Computed values

[r2SCAN's bands fitted to HSE06's (with spin-orbit coupling)] rhombohedral CrZr₆I₁₂ (#148), temperature: 900, bands: hse06, carriers: holes, doping: 19: input bandgap (HSE06+SOC) = 1.62 eV
[r2SCAN] cubic LiScPb (#216): atomic volume = 25.6 Å³/atom